First-principles data

According to r²SCAN, CoV<sub>6</sub>Si (Pm-3, no. 200) has a shear modulus of 102 GPa and a modulus of elasticity of 263 GPa.
According to r2SCAN+rVV10, CsScSe2 (R-3m) has a shear modulus of 27 GPa and a modulus of elasticity of 68 GPa.
At the r2SCAN+U level, GeV<sub>2</sub>O<sub>6</sub> (P-1, no. 2) shows a shear modulus of 70 GPa and a modulus of elasticity of 182 GPa.
According to r²SCAN, Sc<sub>2</sub>Ge<sub>2</sub>SeS<sub>4</sub> (P-3m1, no. 164) has a shear modulus of 19 GPa and a modulus of elasticity of 47 GPa.
According to r²SCAN, Y<sub>3</sub>N<sub>2</sub>Cl (P6<sub>3</sub>/mmc, no. 194) has a shear modulus of 68 GPa and a modulus of elasticity of 167 GPa.
According to r2SCAN+rVV10, MoKO<sub>2</sub>F (P3<sub>1</sub>21, no. 152) has a shear modulus of 75 GPa and a modulus of elasticity of 191 GPa.
According to r²SCAN, La<sub>4</sub>Si<sub>2</sub>O<sub>7</sub>S<sub>3</sub> (I4<sub>1</sub>/amd, no. 141) has a shear modulus of 49 GPa and a modulus of elasticity of 129 GPa.
At the r2SCAN+rVV10 level, HgAsF6 (R-3) shows a shear modulus of 7 GPa and a modulus of elasticity of 20 GPa.